First-principles data

## MnSe [P6_3/mmc], (11-20) slab, 3.8 Å thick film
PBEsol+SOC results
remark: not the ground state
electronic DOS in a window of about ±0.4 eV centered on the Fermi energy: 0.917 states/eV per atom
maximum local spin moment: 3.788 μB
largest absolute orbital contribution to an atom's magnetic moment: 0.032 μB

## Sr4PtAg [P4/mmm]
r²SCAN+SOC results
electronic DOS in a window of about ±0.4 eV centered on the Fermi energy: 0.650 states/eV per atom

## CuNi2AlTe4 [I-4]
DFT-r2SCAN results
electronic DOS in a window of about ±0.4 eV centered on the Fermi energy: 0.725 states/eV per atom
excess enthalpy over a mechanical mixture of I-42m Cu3AlTe4 and I-42m Ni3AlTe4: 3.961 meV/atom

## MoAl4 [Cm], point defect Sn_Mo (10-fold site), site fraction 1/6
DFT-PBEsol results
electronic DOS in a window of about ±0.4 eV centered on the Fermi energy: 0.279 states/eV per atom

## Cu4Zn5 [I4/mmm], point defect Cd_Zn (next to 6 Cu and 6 Zn), site fraction 1/15
DFT-r2SCAN results
electronic DOS in a window of about ±0.4 eV centered on the Fermi energy: 0.228 states/eV per atom

## Ta3RuSe8 [Cm]
MS-PBEl results
electronic DOS in a window of about ±0.4 eV centered on the Fermi energy: 0.421 states/eV per atom

## Co2Al3 [I4/mmm]
DFT-HSE06 results
electronic DOS in a window of about ±0.4 eV centered on the Fermi energy: 0.214 states/eV per atom
near-EF spin polarization: 19.40 %
maximum local spin moment: 0.995 μB

## TaNb2Si2 [P4/mbm], neutral Ta vacancy, 30-atom cell
DFT-r2SCAN results
electronic DOS in a window of about ±0.4 eV centered on the Fermi energy: 0.411 states/eV per atom

## EuAgP [P6_3/mmc], point defect Bi_P, site fraction 1/8
DFT-PBEsol results
electronic DOS in a window of about ±0.4 eV centered on the Fermi energy: 2.265 states/eV per atom
near-EF spin polarization: 97.15 %
net μ_spin per cell: 56 μB
maximum local spin moment: 6.824 μB

## Au5Ag [P-6m2], Ga substituting for Au (site 3 of 3), 2.22% Ga
DFT-HSE06 results
electronic DOS in a window of about ±0.4 eV centered on the Fermi energy: 0.245 states/eV per atom

## Co8Ni [I4/mmm], neutral point defect v_Co (next to 11 Co and 1 Ni), 27 atoms/cell
DFT-PBEsol results
electronic DOS in a window of about ±0.4 eV centered on the Fermi energy: 1.130 states/eV per atom
near-EF spin polarization: -63.47 %
net μ_spin per cell: 40.02 μB
maximum local spin moment: 1.768 μB

## ordered SrGa0.5Al3.5 [P-4m2], point defect Ge_Ga, site fraction 1/4
DFT-r2SCAN results
electronic DOS in a window of about ±0.4 eV centered on the Fermi energy: 0.238 states/eV per atom

## TiNi3Zn2 [P-3m1]
r²SCAN+rVV10 results
electronic DOS in a window of about ±0.4 eV centered on the Fermi energy: 0.657 states/eV per atom

## VMoS2Te2 [Cm]
vdW-DF-cx results
electronic DOS in a window of about ±0.4 eV centered on the Fermi energy: 0.344 states/eV per atom
near-EF spin polarization: -27.45 %
maximum local spin moment: 0.687 μB

## Sc3N2 [P-3m1], point defect P_N, site fraction 1/14
HISS results
electronic DOS in a window of about ±0.4 eV centered on the Fermi energy: 0.314 states/eV per atom

## TaCu3 [P4/mmm], Ag substituting for Cu (13-fold site), 1 in 24
DFT-HSE06 results
electronic DOS in a window of about ±0.4 eV centered on the Fermi energy: 0.483 states/eV per atom